First-principles data

Crystal & System & Theory & Remark & Result \\
\hline
interstitial F in amorphous InGaZnO4 & at a site where it rests at charge -1 as a fluoride ion, with F bonded to Ga at 1.99 Å, Zn at 2.32 Å, Fermi level at the conduction band minimum, against ½F2 & HSE06 (relaxed in HSE06) & a learned potential made the glass; not checked against measurements; one site in one model & defect formation energy, q = -1 -3.27 eV \\
a-SiO2 with a surface OH coverage of 4.1 per nm² & bis(ethylcyclopentadienyl)ruthenium adsorbed on a full inhibitor layer of tris(dimethylamino)(methyl)silane (bound by SiMe(NMe2)3 + H* → SiC5H15N2* + C2H7N; 1.4 per nm²), A = 1.45 nm² per cell & ωB97M-V//r²SCAN+rVV10 & not checked against measurements; one patch of a glass that a learned potential made; the slab has a lower form & molecular adsorption energy (negative if bound) -1.02 eV \\